First-principles data

* 4H-SiC, boron-hydrogen pair (B(C)–H(i)), on the quasi-cubic site of C, net spin 1 μB at charge -1 and 0 μB at charge -2: HISS (remark: one charge is never the lowest (negative U); the pair isn't bound at some charges; one vibration describes it poorly; such values missed their lab check) Huang Rhys factor (charge -1, from the geometry of charge -2) 12, effective phonon energy (charge -1, along the -1/-2 configuration coordinate) 90 meV, effective phonon energy (charge -2, along the -1/-2 configuration coordinate) 108 meV, emission width at 0 K (hole capture at charge -2) 0.50 eV
* the reaction Al(N(CH3)2)Br2* → AlBr2* + N(CH3)2* on Al-terminated D023-ZrAl3(110): rev-vdW-DF2 Al-N distance in the transition state (breaking bond) 3.06 Å, magnitude of the transition state's imaginary frequency (rigid slab) 122 cm-1, net Bader charge on the adsorbate in the transition state -1.43 e, zero-point correction to the forward barrier -0.05 eV
* Ga on Al's site near the interface of amorphous Al2O3 on amorphous InGa3Zn2O8, 1.2 Å into the amorphous Al2O3 from interface 2, at a site bonded to 4 O: HSE06 (remark: one site in one model; shallow levels aren't counted; includes a wider rearrangement of the stack) stable charge across the gap of amorphous InGa3Zn2O8 0.00 e
* single O atom on free-standing single-layer 1H-MoS2 with a monovacancy in the upper S plane: transition-state theory on RPBE-D3(0) on r²SCAN+rVV10 geometries (remark: not checked against measurements; bonds of the sheet break open; the guest pulls one of the sheet's atoms from its place; assumes that the spin changes freely; rough, by a factor of ten or more; no tunnelling) log10 of the rate of crossing the barrier through the sheet in s⁻¹ (from where it lands from above, 25 °C) -90.8, log10 of the rate of crossing the barrier through the sheet in s⁻¹ (from where it lands from above, 400 °C) -33.0
* clean GaN(0001)-(2×2) surface with Ga adatoms, neutral Y atom on Ga's site, 1.05 nm² cell: r²SCAN+rVV10 (remark: this method missed its lab check; includes a rearrangement of the surface; the dopant has lost some of that site's bonds) segregation energy from the fifth atomic layer to an adatom's place (negative if favourable) 1.62 eV
* amorphous In-Ga-Zn oxide (In:Ga:Zn = 4:1:1), O atom (neighbours Zn at 2.05 Å (which has 4 O), In at 2.15 Å (5 O), In at 2.16 Å (6 O), In at 2.41 Å (6 O); 2.56 Å from the defect) at an O vacancy (charge +2; the missing O was bonded to 3 In and 2 Zn; nearest metals In at 2.3 Å, Zn at 2.5 Å, In at 2.5 Å, Zn at 2.5 Å and In at 2.6 Å): HSE06 ΔSCF on r²SCAN geometries (remark: not checked against measurements; a learned potential made the glass; includes a lasting rearrangement of the glass; without the cell's charged background, about 0.2 eV higher per unit of positive charge) core-level O 1s binding-energy shift (relative to its element's mean in the defect-free film) 0.08 eV
* gaseous AlMeI, name: iodo(methyl)aluminium: binary-encounter-Bethe (BEB) theory on G0W0 levels//ωB97X-D3(BJ) (remark: not checked against measurements) electron energy at the peak of the ionization cross section 54 eV
* atomic carbon on the aluminum/cobalt-terminated CoAl(110) surface precovered with nitrogen at 4.4 atoms/nm², 0.91 nm² cell: RPBE//rev-vdW-DF2 (remark: the same calculation in rev-vdW-DF2 missed its lab check on clean surfaces; the program warned about an electronic state) formation energy (against CH4(g) and H2(g)) 2.56 eV, change in adsorption energy from the clean surface (positive if weaker) 0.61 eV
* an extra Rh atom in amorphous MgAl2O4, Fermi level at mid-gap: r²SCAN (remark: not checked against measurements; a learned potential made the glass) most stable charge state 1 e
* an As dangling bond (backed by two Ga and one In) with added OH near the interface of Al2O3 on In0.5Ga0.5As(110), 1.0 Å into the In0.5Ga0.5As from interface 2, the lower (110) face of In0.5Ga0.5As against Al2O3: HSE06 (remark: one site in one model; shallow levels aren't counted; a lower structure may be missing; the passivant also bonds to other atoms) stable charge across the gap of In0.5Ga0.5As 0.00 e
* GaN, tin-hydrogen pair (Sn(Ga)–H(i)), net spin 0 μB at charge +2 and 1 μB at charge +1, in a metastable form at charge +2: HSE06 (remark: one charge is never the lowest (negative U); the pair isn't bound at some charges; one vibration describes it poorly; from an extrapolated curve; such barriers missed their lab check, and real ones can be far lower) classical capture barrier from the configuration-coordinate curves (electron capture at charge +2) 0.25 eV, Marcus capture barrier (electron capture at charge +2) 0.08 eV, Marcus capture barrier (hole capture at charge +1) 0.08 eV
* β-Si3N4(0001) with 6.0 OH and 6.0 NH per nm², etch step (*N)2(*NH)Si(OH) + H2O(g) + H2O(g) → (*N)(*NH)Si(OH)2 + *NH + H2O(g) (H2O breaking the Si-N back bond (to *N), with a second H2O as the proton's relay), 1.50 nm² cell: r²SCAN+rVV10 (remark: the surface is metastable, as it has a lower form) zero-point correction to the activation barrier (from the adsorbed state) -0.09 eV, zero-point correction to the transition-state energy (relative to the separated reactants) 0.10 eV, zero-point correction to the co-adsorption energy of both molecules before reaction 0.20 eV, zero-point correction to the reaction energy (from the separated reactants to the separated products) 0.12 eV
* amorphous In-Ga-Zn oxide (In:Ga:Zn = 3:2:1), O atom (bonded to 3 In; 2.64 Å from the defect) at interstitial H (charge -1; as H on metal; nearest metals Zn at 1.6 Å, In at 1.9 Å, In at 2.8 Å, Ga at 3.1 Å and In at 3.4 Å): HSE06 on r²SCAN geometries (remark: such values missed their lab check; a learned potential made the glass; usually not the lowest form at this charge; includes a lasting rearrangement of the glass) quadrupole coupling C_Q of ¹⁷O 5.62 MHz
* A-type La2O3, silicon-zirconium pair (Si(La)–Zr(La)), charge +1, spin 1/2, about Cs symmetry, nucleus: La with 7 O at 2.40 to 2.66 Å, 4.01 Å from the atom with the most spin, mean of 2 alike: DD-PBE0 on HSE06 geometries (remark: this charge is never the stable one) net spin on the atom (in its Voronoi cell) 0.004 electrons
* the reaction cyclo[C(CH2CH3)(SiI)CHCHCHCH]* → (EtCp)* + SiI* on Co/Si-terminated CoSi2(110): r²SCAN+rVV10//rev-vdW-DF2 (remark: the same calculation in rev-vdW-DF2 missed its lab check; the barrier may be too low, as DFT didn't follow the whole path) activation barrier from the adsorbed reactant 0.81 eV
* the gas-phase dissociative ionization e⁻ + CoBr(CO)3 → Co(CO)3 + Br⁺ + 2 e⁻: CCSD(T)//ωB97X-D3(BJ) (remark: not checked against measurements; some of this molecule's thresholds have a large triples correction; a ground state's spin is unsure; spin-contaminated) thermochemical threshold energy at 0 K 14.64 eV
* zircon-type HfSiO4, boron-hydrogen pair (B(Si)–H(i)), charge +1, spin 1/2, about C1 symmetry: PBEsol on HSE06 geometries net spin on all the B atoms -0.01 electrons, net spin on all the H atoms 0.00 electrons, net spin on all the Hf atoms -0.02 electrons, net spin on all the O atoms 1.03 electrons, net spin on all the Si atoms 0.00 electrons
* clean RuAl(110) slab, Mg atom (bonded to 2 C, and to 2 Ru and 2 Al of the surface) of intact adsorbed MgCp2, coverage 1.00 per nm²: r²SCAN ΔSCF on r²SCAN+rVV10 geometries (remark: not checked against measurements; partly dissociated, with a bond stretched by over 18%; at best metastable, as a reacted form is lower) core-level Mg 2p3/2 binding-energy shift (relative to Mg bonded to 10 C in gaseous MgCp2, after adding the adsorbate-free surface's work function) -2.07 eV, initial-state part of the Mg 2p3/2 shift (relative to Mg bonded to 10 C in gaseous MgCp2, after adding the adsorbate-free surface's work function) 0.89 eV, final-state (screening) part of the Mg 2p3/2 shift (relative to Mg bonded to 10 C in gaseous MgCp2, after adding the adsorbate-free surface's work function) -2.96 eV
* interstitial H in amorphous In-Ti-O with an In/Ti atomic ratio of 5/1, 155-atom sample no. 3, Fermi level at the conduction band minimum, against ½H2: HSE06 (relaxed in HSE06) (remark: a learned potential made the glass; not checked against measurements) formation energy at the most stable site (charge +1) -1.03 eV, formation energy at the most stable site (charge -1, counting only the hydride at -1) 0.75 eV, formation energy at the most stable site (charge -1, as a hydroxyl beside two trapped electrons) -0.08 eV
* 5-layer stack of BN in Ab Bc Ca Ab Bc stacking, sites lettered from the bottom, anions in capitals: optB86b-vdW (remark: not checked against measurements; this method probably binds layers somewhat too strongly) interlayer binding energy (per interface) 25.52 meV/Å²
* Si dangling bond back-bonded to three Si atoms near the HfO2/Si(001) interface, 0.7 Å into the Si from interface 2, the lower (001) face of Si against HfO2, total charge 0, reaction: Si• + HF → Si-F + H: RPBE (remark: one path at one site in one model; a carrier stays in the bands, so the reacting atoms have another charge; not checked against measurements) reaction energy from separated reactants to separated products 0.30 eV
* TiN (Fm-3m), ordered alloy with C on 1 of 8 N sites, neutral Ti8N7C cell of symmetry Fm-3m: PBEsol mean lattice constant a (of the host's cell) 4.215 Å
* amorphous Si36O75H6 cell representing SiO2 with one OH per six silicon atoms, reaction Si-OH + HBr → Si-Br + H2O of one molecule with one Si-OH bond, at one 1.61 Å bond picked as typical, with the attacked Si bonded to 4 O, and the leaving O to 1 H and 1 Si at an angle of 120° to the bond: r²SCAN+rVV10 (remark: this method missed its lab check on reaction energies; the glass is a bond-switching model) reaction energy (from the free gas and the empty glass, with the by-product removed to the gas, negative if favourable) 0.44 eV
* Si(110):H (1 H per top Si), etch step (*Si)(*SiH)2Si• + XeF2(g) → (*Si)(*SiH)2SiF + XeF(g) (the dangling bond taking F from XeF2), 1.25 nm² cell: r²SCAN+rVV10 (remark: not checked against measurements; other bonds change too) reaction energy (from the separated reactants to the separated products) -3.26 eV, reaction energy (from the separated reactants to the adsorbed products, before desorption) -6.18 eV, desorption energy of the gaseous product 2.92 eV
* amorphous multicomponent oxide with In, Ga and Zn cations in a mole ratio of 3:1:2, In atom (bonded to 5 O; 3.73 Å from the defect) at an O vacancy (charge +2; the missing O was bonded to 2 In and 1 Zn; nearest metals Zn at 2.2 Å, In at 2.6 Å, In at 2.6 Å, Zn at 2.9 Å and In at 3.1 Å): r²SCAN (remark: not checked against measurements; a learned potential made the glass; without the cell's charged background, about 0.2 eV higher per unit of positive charge; with the core hole its sign may differ) initial-state In 1s binding-energy shift (relative to its element's mean in the defect-free film) 0.27 eV, initial-state In 1s binding-energy shift (relative to the same atom without the defect) 0.10 eV
* zinc-blende GaP (F-43m), interstitial P, net spin 0 μB at charge +1 and 1 μB at charge 0, in a metastable form at charge +1: r²SCAN + one-dimensional multiphonon theory with HSE06 coupling (remark: such values missed their lab check badly, and real capture can be far faster) direct multiphonon capture cross-section at 300 K (hole capture at charge 0) 1.6e-15 cm²
* amorphous Ga-Zn oxide (Ga:Zn = 5:1), O atom (bonded to 3 Ga at 1.87 to 1.95 Å) (the higher in coupling of 2 such), defect-free, quenched sample 3: HSE06 on r²SCAN geometries (remark: such values missed their lab check; a learned potential made the glass) quadrupole coupling C_Q of ¹⁷O 4.94 MHz
* GaAs, cobalt-for-gallium substitution (Co(Ga)), charge -1, spin 3/2, about Td symmetry, nucleus: Ga with 4 As at 2.45 to 2.46 Å, 8.01 Å from the atom with the most spin, mean of 12 alike: HSE06 net spin on the atom (in its Voronoi cell) 0.002 electrons, net p spin on the atom (in its PAW sphere) 0.001 electrons
* Ta substituting for Si at the (211) twin boundary in C11b MoSi2, substituting for Si 2.5 Å from the boundary plane, one solute atom per 0.85 nm²: r²SCAN (remark: not checked against measurements) segregation energy from a substitutional site in bulk MoSi2 (negative if bound) -0.94 eV
* ZnO, silver-vacancy pair (Ag(Zn)–V(O)), net spin 1 μB at charge +2 and 0 μB at charge +1: HSE06 + one-dimensional multiphonon theory (remark: one vibration describes it poorly; other routes probably dominate; such values missed their lab check badly, and real capture can be far faster) direct multiphonon capture cross-section at 300 K (electron capture at charge +2) 1.2e-21 cm², direct multiphonon capture cross-section at 150 K (electron capture at charge +2) 9.9e-23 cm², direct multiphonon capture cross-section at 450 K (electron capture at charge +2) 1.1e-20 cm², direct multiphonon capture coefficient at 300 K (electron capture at charge +2) 2.8e-14 cm³/s, activation energy of the capture cross-section near 300 K (electron capture at charge +2) 0.13 eV
* cubic GaSb (F-43m, No. 216), substitutional B on the Ga site at the Sb-core 30° Shockley partial, Burgers vector 1/6⟨112⟩, line along ⟨110⟩, glide plane (111), core structure: glide set, with its core atoms paired along the line, one defect per 17.3 Å of line: HSE06 on r²SCAN geometries (remark: the same calculation in r2SCAN missed its lab check in Si; an electronic state is unsure) binding energy to the dislocation (positive if they attract, Fermi level 0.1 eV above the valence band) 0.27 eV, binding energy to the dislocation (positive if they attract, Fermi level 0.65 eV above the valence band) 0.27 eV
* 2H-MoS2 (P63/mmc, No. 194), selenium-titanium pair (Se(S)–Ti(Mo)), 2H polytype, at the measured lattice, charge -2, atom: Se with 1 Ti at 2.52 Å, 2 Mo at 2.52 Å and 7 S at 3.18 to 3.22 Å, part of the defect: r²SCAN ΔSCF (remark: such values missed their lab check, which had only other elements) core-level Se 3d binding-energy shift (relative to Se on S's site at charge 0) -1.27 eV, initial-state part of the Se 3d shift (relative to Se on S's site at charge 0) -1.28 eV, final-state (screening) part of the Se 3d shift (relative to Se on S's site at charge 0) 0.01 eV